When the (021) facet of TiO(SO4) (titanium(IV) oxysulfate) in C2/c (outermost layer a half-occupied layer of O, subsurface S, 2 O (out of O2S), a half-occupied layer of O, O, Ti (out of TiO) and TiO2, from the bulk band edges) is calculated with r²SCAN, the ionization energy is 9.23 eV.